Calculated properties

With rev-vdW-DF2, we obtain for the H_Si defect 0.6 Å beneath the Ni-terminated (100) surface of δ-Ni2Si (b < a < c convention, H at the vacancy's side, vacancy formation taken into account) a height of H above the clean surface's top atoms of 0.11 Å, a displacement of H from the lattice site of 1.46 Å, a distance from H to the nearest Ni of 1.70 Å, a Bader charge of H of -0.24 e and a largest displacement of a host atom of 0.17 Å. Calculations on one H atom filling a single Al vacancy 2.1 Å beneath the Al/Ru-terminated (110) facet of RuAl (H relaxed to one side of the vacancy, including the energy of vacancy formation) with rev-vdW-DF2 (remark: metastable, as a structure with a displaced host atom lies over 1 eV lower) yield a height of H above the clean surface's top atoms of -1.75 Å, a displacement of H from the lattice site of 1.11 Å, a distance from H to the nearest Ru of 1.70 Å, a distance from H to the nearest Al of 2.12 Å, a Bader charge of H of -0.15 e and a largest displacement of a host atom of 0.58 Å. With rev-vdW-DF2, we obtain for hydrogen interstitial in the subsurface region of ScSi(010) (Sc-terminated) (axes c < a < b, the most weakly bound atom of an adsorbed layer of 10.3 H atoms/nm² (6 per cell), with the others left on the surface, most stable site up to 2.15 Å deep) a height of H above the clean surface's top atoms of -1.81 Å, a distance from H to the nearest Si of 1.86 Å, a distance from H to the nearest Sc of 1.99 Å, a distance from H to the nearest other H of the layer of 3.42 Å and a Bader charge of H of -0.63 e.